DFT results

Neutral antisite Hf on the Y sublattice (Hf_Y) (site 1 of 2) in CaHfP₄Y₂ [P2/m] (cell size N_atoms = 32) was studied in r2SCAN, where its average outward movement of the atoms coordinating the defect site equals -0.119 Å and its largest host-atom relaxation distance equals 0.129 Å.
A neutral Ti vacancy (V_Ti) (7-fold site) in NiSi₈Ti₄Zr₃ [Pm] (cell size N_atoms = 32) was studied in r2SCAN, where its average outward movement of the atoms coordinating the defect site equals -0.011 Å and its largest host-atom relaxation distance equals 0.077 Å.
A neutral S vacancy (V_S) (site 2 of 4) in Cd₅MgS₄Te₂ [P3m1] (cell size N_atoms = 36) was studied in HSE06, where its average outward movement of the atoms coordinating the defect site equals -0.276 Å and its largest host-atom relaxation distance equals 0.711 Å.
Within r2SCAN, a neutral Pd vacancy (V_Pd) (next to 10 Pd and 2 Ta) in Pd₇Ta [C2/m] (cell size N_atoms = 32) is found to have an average outward movement of the atoms coordinating the defect site of -0.046 Å and a largest host-atom relaxation distance of 0.105 Å.
A neutral Ag vacancy (V_Ag) in AgAl₄Co₂ [R-3m] (cell size N_atoms = 28) was studied in r2SCAN, where its average outward movement of the atoms coordinating the defect site equals -0.004 Å and its largest host-atom relaxation distance equals 0.087 Å.
A neutral Sb vacancy in HfNi6Sb [P4/mmm] (32-atom cell) was studied in r2SCAN, where its average outward movement of the atoms coordinating the defect site equals -0.070 Å and its largest host-atom relaxation distance equals 0.076 Å.
A neutral W vacancy (Vac_W) (site 1 of 2) in MoTe₈VW₂ [P3m1] (cell size N_atoms = 36) was studied in r²SCAN+rVV10, where its average outward movement of the atoms coordinating the defect site equals -0.042 Å and its largest host-atom relaxation distance equals 0.045 Å.
A neutral Mo-on-Y antisite (site 1 of 2) in Y2SiMoO8 [C2] (24-atom cell) was studied in r2SCAN, where its average outward movement of the atoms coordinating the defect site equals -0.038 Å and its largest host-atom relaxation distance equals 0.264 Å.
Within r2SCAN, a neutral Se-on-P antisite in Sc4PSe2S [P2/m] (32-atom cell) is found to have an average outward movement of the atoms coordinating the defect site of 0.119 Å and a largest host-atom relaxation distance of 0.132 Å.
Within r2SCAN, a neutral P vacancy (V_P) (site 2 of 4) in Al₃As₂Ga₃P₄ [Cm] (cell size N_atoms = 36) is found to have an average outward movement of the atoms coordinating the defect site of -0.144 Å and a largest host-atom relaxation distance of 0.388 Å.
A neutral Nb vacancy (V_Nb) (site 2 of 2) in C₄Nb₃Ti₅ [Cm] (cell size N_atoms = 24) was studied in r2SCAN, where its average outward movement of the atoms coordinating the defect site equals 0.024 Å and its largest host-atom relaxation distance equals 0.089 Å.
Within r2SCAN, a neutral Ca vacancy (V_Ca) in CaGeO₈P₂ [C2/c] (cell size N_atoms = 48) is found to have an average outward movement of the atoms coordinating the defect site of 0.091 Å and a largest host-atom relaxation distance of 0.272 Å.
A neutral In vacancy (V_In) in InPdU [P31m] (cell size N_atoms = 27) was studied in PBEsol, where its average outward movement of the atoms coordinating the defect site equals -0.085 Å and its largest host-atom relaxation distance equals 0.201 Å.
Within PBEsol, a neutral C vacancy (next to 3 Cr and 3 V) in Ti2V2CrC5 [R3m] (40-atom cell) is found to have an average outward movement of the atoms coordinating the defect site of 0.104 Å and a largest host-atom relaxation distance of 0.126 Å.
Within r²SCAN+rVV10, neutral antisite Te on the Se sublattice (Te_Se) (site 2 of 3) in Se₃TaTeW [Imm2] (cell size N_atoms = 24) is found to have an average outward movement of the atoms coordinating the defect site of 0.048 Å and a largest host-atom relaxation distance of 0.061 Å.
Within r2SCAN, neutral antisite Ge on the Co sublattice (Ge_Co) in CoGeIrTi [I-4m2] (cell size N_atoms = 32) is found to have an average outward movement of the atoms coordinating the defect site of 0.054 Å and a largest host-atom relaxation distance of 0.123 Å.